Simulation summary

Crystal  Space group  Case  Functional  Remark  Result
Ni2AuGa  P4/mmm, #123  neutral point defect Au_Ni, 32-atom supercell  r²SCAN+rVV10  -  density of states within about 0.4 eV of the Fermi level 0.384 states/eV per atom
MgTiRh4Zn2  P4/mmm, #123  neutral point defect Rh_Mg, 32-atom supercell  GAM  -  density of states within about 0.4 eV of the Fermi level 0.558 states/eV per atom
SrLa2Ag2Al7  C2/m, #12  neutral point defect V_Al (6-fold site), 36-atom supercell  vdW-DF-cx  -  density of states within about 0.4 eV of the Fermi level 0.494 states/eV per atom
TiRh6Au2  Immm, #71  -  LDA  -  density of states within about 0.4 eV of the Fermi level 1.174 states/eV per atom
Ti3NbN  Pm-3m, #221  neutral point defect Nb_i, 35-atom supercell  r2SCAN  -  density of states within about 0.4 eV of the Fermi level 0.731 states/eV per atom
WMoRuRh  Pmmm, #47  neutral point defect Ru_W, 32-atom supercell  rMS-RPBEl  -  density of states within about 0.4 eV of the Fermi level 0.754 states/eV per atom
Lu2Ni2In  P4/mbm  Hg substituting for In, 1 in 6  PBEsol  -  density of states within about 0.4 eV of the Fermi level 0.672 states/eV per atom
La2CoPt3Ge4  C222, #21  point defect Rh_Pt (4-fold site), 1 out of 9  r2SCAN  -  density of states within about 0.4 eV of the Fermi level 0.487 states/eV per atom; spin polarisation near the Fermi level -0.86 %; net spin moment of the cell 3.88 μB; largest spin moment on one atom 1.445 μB
W2Sn2Te3S5  P1, #1  -  optB88-vdW  doubtful: the cells may differ in a second way, such as a distortion that only some of them made, so their differences needn't come from the stated change  density of states within about 0.4 eV of the Fermi level 0.478 states/eV per atom
Ti2Pt2SSe7  P3m1, #156  point defect Te_Se (site 6 of 7), 1 out of 21  LDA  -  density of states within about 0.4 eV of the Fermi level 0.368 states/eV per atom
Cr3Si-type Nb3Si  -  -  BEEF-vdW  -  density of states within about 0.4 eV of the Fermi level 1.097 states/eV per atom
Zr2PdSb3  P-4m2, #115  neutral point defect Zr_Sb (5-fold site), 24-atom supercell  r2SCAN  -  density of states within about 0.4 eV of the Fermi level 0.572 states/eV per atom
HfWRuC  P-6m2, #187  -  r²SCAN+SOC  -  density of states within about 0.4 eV of the Fermi level 0.495 states/eV per atom
TiW  I4/mmm, #139  point defect Hf_Ti (14-fold site), 1 out of 16  r2SCAN  -  density of states within about 0.4 eV of the Fermi level 1.268 states/eV per atom
RhCu3Ga3  P6_3/m, #176  -  HISS  -  density of states within about 0.4 eV of the Fermi level 0.274 states/eV per atom
NbVGe2Sb2  P4mm  Zr substituting for Nb, 1 in 4  HSE06  -  density of states within about 0.4 eV of the Fermi level 0.234 states/eV per atom
La2Ru3Ni  R-3m, #166  -  BEEF-vdW  -  density of states within about 0.4 eV of the Fermi level 0.953 states/eV per atom
HfFe4Al  F-43m, #216  -  PBEsol  -  density of states within about 0.4 eV of the Fermi level 0.802 states/eV per atom; spin polarisation near the Fermi level 0.53 %; largest spin moment on one atom 1.608 μB
fluorite-type PtIn2  -  point defect Pb_In, 1 out of 16  r2SCAN  -  density of states within about 0.4 eV of the Fermi level 0.409 states/eV per atom
Au4GaSnSb2  I4/mmm, #139  -  HSE06  -  density of states within about 0.4 eV of the Fermi level 0.393 states/eV per atom
NiZn6  Cmcm, #63  point defect Al_Zn (next to 2 Ni and 7 Zn), 1 out of 24  PBEsol  -  density of states within about 0.4 eV of the Fermi level 0.265 states/eV per atom
Sc2Co3Pt  R-3m  -  r2SCAN  -  density of states within about 0.4 eV of the Fermi level 0.632 states/eV per atom; spin polarisation near the Fermi level -36.77 %; largest spin moment on one atom 1.504 μB
Mg2Sc2Ag3  R-3m, #166  point defect W_Sc, 1 out of 8  r²SCAN-L  -  density of states within about 0.4 eV of the Fermi level 0.659 states/eV per atom
Ta2W3C5  P-6m2, #187  neutral point defect W_Ta, 40-atom supercell  vdW-DF-cx  -  density of states within about 0.4 eV of the Fermi level 0.402 states/eV per atom
In3Ga3Se8  R-3m, #166  neutral point defect V_Ga (6-fold site), 28-atom supercell  MS-B86bl  -  density of states within about 0.4 eV of the Fermi level 0.107 states/eV per atom
rock-salt TaC  Fm-3m  -  HSE03  -  density of states within about 0.4 eV of the Fermi level 0.268 states/eV per atom
PtAgCu6  P4/mmm, #123  neutral point defect V_Ag, 32-atom supercell  MS0  -  density of states within about 0.4 eV of the Fermi level 0.331 states/eV per atom
ZrTa4Nb3N8  P3m1, #156  point defect C_N (site 7 of 8), x_C = 4.17%  OFR2  -  density of states within about 0.4 eV of the Fermi level 0.271 states/eV per atom
Ti5In6  Immm, #71  -  OFR2  -  density of states within about 0.4 eV of the Fermi level 0.823 states/eV per atom
SrAg3Al2  Cmcm, #63  -  PBEsol  -  density of states within about 0.4 eV of the Fermi level 0.393 states/eV per atom
Pt5S3Se5Te2  P3m1, #156  point defect O_S (site 3 of 3), 1 out of 9  SOGGA  -  density of states within about 0.4 eV of the Fermi level 0.291 states/eV per atom
Nb2Mn3Al  P6_3/mmc, #194  point defect Zr_Nb, 1 out of 12  PBEsol  -  density of states within about 0.4 eV of the Fermi level 1.175 states/eV per atom; spin polarisation near the Fermi level 35.42 %; net spin moment of the cell 9.18 μB; largest spin moment on one atom 0.770 μB